Computed values

ωB97X-D3(BJ) run on gaseous BMe2(hfac)⁺, doublet, cation of: (hexafluoroacetylacetonato)dimethylborane finished: O–B–O angle = 111 °